DFT results

crystal & case & method & shortest bond from adsorbate I to surface Co [Å] & longest I-Si bond length within the adsorbate [Å] & Si-H bond length within the adsorbate [Å] \\
\hline
SiH$_2$I$_2$ adsorbed on (100)-oriented, Co/Si-terminated CoSi after prior adsorption of 4.3 PF$_3$ per nm² & cell cross-section 1.17 nm^2 & rev-vdW-DF2 & 2.62 & 2.52 & 1.48 \\